1. PmBO3 in Pnma: DFT-r2SCAN density 5.90 g cm⁻³, energy relative to competing phases -75 meV/atom
2. Ti12O23(O2) in C2/m: DFT-r2SCAN density 3.77 g cm⁻³, energy relative to competing phases 37 meV/atom, E_coh 6.64 eV/atom
3. LiW4Si9P15 in P-3m1: r2SCAN+rVV10 density 4.48 g cm⁻³, energy relative to competing phases 37 meV/atom, E_coh 4.83 eV/atom
4. Dy3Ni6Si2 in Im-3m: DFT-r2SCAN density 9.04 g cm⁻³, energy relative to competing phases -13 meV/atom, DOS at EF 0.26 per eV per atom